DFT results

WC predicts that indium substituting for niobium in tetragonal Sr2NbO4 (I4/mmm, #139) (sublattice concentration 1/5) has a density of states N(E) averaged over approximately EF ± 0.4 eV of 0.266 states/eV per atom.
GW (G₀W₀@r2SCAN) predicts that a sheet of Bi2Te3 (R3m) (2 layers) has a computed lowest direct band-gap energy E_dir of 1.093 eV. Measurements on bulk Bi2Te3 (R-3m) find a smallest direct gap of 0.18 eV.
PBEsol gives cadmium substituting for indium (site 1 of 2) in rhombohedral ZnIn2GeO6 (R3, #146) (sublattice concentration 1/8) a net spin magnetization integrated over the cell of 1 Bohr magnetons and a maximum local spin moment of 0.103 Bohr magnetons.
HLE16 gives trigonal GaB2P2Sb (P3m1, #156) a computed lowest direct band-gap energy E_dir of 0.611 eV.
PBEsol predicts that Sc6ZnTe2 (P-62m) has a stiffness matrix element C33 of 115.4 GPa, a stiffness matrix element C44 of 60.88 GPa, a Poisson's ratio from the Hill-averaged bulk and shear moduli of 0.238, a polycrystalline longitudinal elastic wave velocity vl of 5.295 km/s, a vt (polycrystal) of 3.103 km/s and a Debye temperature from elastic wave velocities of 368.4 K.
PBEsol predicts that a (11-20)-oriented trigonal Sc3Sb2S surface (P-3m1, #164) (5.9 Å thin film) has an E_vac − EF of 4.06 eV.
PBEsol predicts that monoclinic Zr2SeS (Pc, #7) has a mean atomic volume of 18.3 Å³ per atom.
MACE-MPA-0 (machine-learned potential) predicts that orthorhombic Zr2TiCo2Si3 (Cmc21, #36) has a vt (polycrystal) of 3.807 km/s and a Debye temperature from elastic wave velocities of 512.8 K.
r2SCAN predicts that hexagonal IrCo2 (P-6m2, #187) (remark: not the ground state; doubtful) has a stiffness matrix element C44 of 102.3 GPa, a Poisson's ratio from the Hill-averaged bulk and shear moduli of 0.319, a polycrystalline longitudinal elastic wave velocity vl of 5.381 km/s, a vt (polycrystal) of 2.776 km/s and a Debye temperature from elastic wave velocities of 401.1 K.
PBEsol predicts that Ba substituting for Sr in SrCaAu2Sn2 (P-3m1) (1 in 6) (remark: doubtful) has a density of states N(E) averaged over approximately EF ± 0.4 eV of 0.388 states/eV per atom.
PET-OMat-S (machine-learned potential) predicts that a neutral La vacancy (next to 3 S and 3 Se) in La8GeSe4S3 (R-3m) (32-atom cell, from the pure elements) has an E_f of 2.07 eV.
r2SCAN predicts that CoNi4Ag3 (Cmmm) has a density of states N(E) averaged over approximately EF ± 0.4 eV of 0.916 states/eV per atom, a spin polarization near the Fermi level of -68.61 %, a maximum local spin moment of 2.180 Bohr magnetons and a μ_orb of the most magnetic element of 0.071 Bohr magnetons.